Computed values

Within r2SCAN meta-GGA, Mg5Ag4In4 (I4/m) is found to have a real part ε1 of the complex permittivity for 633 nm light of -30 and an imaginary part of the dielectric function at 633 nm of 19.